At the r²SCAN level, the Ca-Sc-Ag compound CaScAg$_{6}$ (space group C2/m, no. 12) shows a formation energy per atom of -0.17 eV per atom.